At the r2SCAN ΔSCF level, an In atom (neighbours O at 2.11, 2.12, 2.17, 2.21 and 2.31 Å; H at 1.91 Å; nearest metal Ga at 3.27 Å; 1.92 Å from the defect) at interstitial H (charge -1; as H on metal; nearest metals In at 1.9 Å, In at 2.0 Å, Zn at 2.2 Å, Ga at 3.2 Å and Zn at 3.3 Å) in low-density amorphous InGaZnO4 (5.53 g/cm³) (remark: not checked against measurements; a learned potential made the glass; usually not the lowest form at this charge; without the cell's charged background, about 0.2 eV higher per unit of positive charge) shows an In 3d core-level shift (CLS) from the mean In binding energy in the pristine film of -0.36 eV.
At the LAK on r2SCAN geometries level, an O atom (bonded to 2 Ga and 1 Zn; to 3 Ga and 1 Zn without the defect; 2.65 Å from the defect) at an O vacancy (charge 0; the missing O was bonded to 1 In, 2 Ga and 1 Zn; nearest metals Ga at 1.6 Å, In at 1.7 Å, Ga at 2.1 Å, Zn at 2.5 Å and Zn at 3.6 Å) in non-crystalline In–Ga–Zn oxide with [In]:[Ga]:[Zn] = 1:2:1 (remark: such values missed their lab check; a learned potential made the glass) shows an electric quadrupole coupling constant C_Q of the O-17 nucleus of -5.20 MHz.
According to optB88-vdW//rev-vdW-DF2, CH3 adsorbed on Si-terminated tetragonal WSi2(112) (surface cell area 1.24 nm²) (remark: not checked against measurements; the surface itself rearranges; at best metastable in rev-vdW-DF2) has an integral adsorption energy per adsorbate at 11.3 nm⁻² (negative if bound) of -1.80 eV.
At the optB88-vdW//rev-vdW-DF2 level, the reaction NH* → H* + N* on Si-terminated TiSi(210) (axes b < c < a) (remark: the same calculation in rev-vdW-DF2 missed its lab check) shows an intrinsic activation energy of the surface step, from the adsorbed reactant of 1.54 eV.
According to RPBE, interfacial Co in the Cu(111)/TaN(111) coincidence cell (rocksalt TaN terminated by Ta) (one solute atom per 0.72 nm², with TaN strained -2.3% and -2.3% to fit a 13:9 surface-cell match at 13.9° rotation) (remark: the same calculation in r2SCAN missed its lab check; an idealized interface, with no sites tried inside the TaN; the partner has distorted; the conductor would break within itself first) has a Δ(2γ_int) per solute atom in the Rice-Wang model, solute on the TaN fracture surface (negative = embrittling) of -0.17 eV.
According to r2SCAN, an In atom (with a share of the trapped electrons; neighbours O at 2.10, 2.17, 2.19 and 2.23 Å; nearest metal In at 2.88 Å; 3.65 Å from the defect) at interstitial H (charge -1; as a hydroxyl; nearest metals Zn at 2.3 Å, Zn at 2.3 Å, Zn at 2.4 Å, Zn at 2.5 Å and Zn at 2.7 Å) in amorphous InZnO_x (In/Zn = 1/3) (remark: such values missed their lab check, which had only other elements; a learned potential made the glass; it may ionize in a larger cell; metals trap two of the electrons, and in HSE06 such forms are almost never as stable as charge +1; includes a lasting rearrangement of the glass) has a ¹¹⁵In NQCC (C_Q) of 159 MHz and an asymmetry parameter η of the electric field gradient tensor of 0.68.
At the PBE0-D3(BJ) level, gaseous NbF4 shows a d(Nb-F), centre to ligand of 1.856 Å, a q_IAO of the central Nb of 1.89 e and an atoms-in-molecules (AIM) charge of the central Nb atom of 2.62 e.
According to PBE0-D3(BJ), the gas-phase reaction GaH2(SiMe3) → GaH2 + SiMe3 (remark: not checked against measurements) has a bond strength as the dissociation enthalpy at T = 298 K of 276.8 kJ mol⁻¹ and a ΔS(298 K, 1 bar) for the reaction of 146 J/(mol K).
At the LAK on r2SCAN geometries level, an O atom (neighbours Ga at 1.86 Å (which has 3 O), Ga at 1.88 Å (4 O), Zn at 1.97 Å (4 O); 2.98 Å from the defect) at an O vacancy (charge +1; the missing O was bonded to 2 Ga and 1 Zn; nearest metals Ga at 1.5 Å, Zn at 2.3 Å, Ga at 2.4 Å, Ga at 3.0 Å and Zn at 3.5 Å) in amorphous GaZnO_x (Ga/Zn = 5/1) (remark: not checked against measurements; a learned potential made the glass; this form is never the stable one in HSE06) shows an isotropic ¹⁷O hyperfine constant a_iso of -57.2 MHz, an oxygen-17 principal hyperfine parameter A of smallest magnitude of -49.0 MHz, an intermediate-magnitude ¹⁷O A-tensor principal component of -49.3 MHz and a principal value of A(¹⁷O) with the largest magnitude of -73.3 MHz.
At the harmonic transition-state theory on rev-vdW-DF2 level, AlH(N(CH3)2)* → Al(N(CH3)2)* + H* on the Al/Ir-terminated IrAl(110) surface (remark: this method missed its lab check on barriers) shows a log10 of the reverse reaction rate per site in s⁻¹ at unit coverages and 300 °C of 11.0.
At the PBEsol (partly with r2SCAN force constants) + T-matrix and Boltzmann transport level, an antimony dopant on an indium site in zinc-blende indium arsenide (charge state +2, free-carrier scattering neglected, defect concentration 1 × 10²⁰ cm⁻³) (remark: the same calculation in r2SCAN missed its lab check on dopants that give free carriers; the defect's scattering is probably a little low; the host's gap nearly or wholly closes in this functional) shows a κL (300 K, defect IFC perturbation only) of 16.4 W/m·K.
At the r2SCAN + one-dimensional multiphonon theory with HSE06 coupling level, a hydrogen interstitial next to a nitrogen dopant on an oxygen site in monoclinic hafnium oxide in P2_1/c, no. 14 (on O bonded to 3 Hf at 2.08 Å on average, magnetization 1 μB per cell at charge +3 and 0 μB per cell at charge +2, not the lowest-energy form at charge +2) (remark: one charge is never the lowest (negative U); it has rearranged away from the named sites; the pair isn't bound at some charges; the host also self-traps holes; from an extrapolated curve; the repulsion is overstated; such values missed their lab check badly, and real capture can be far faster) shows a direct NMP hole capture cross section, 300 K, charge state +2 of 4e-21 cm².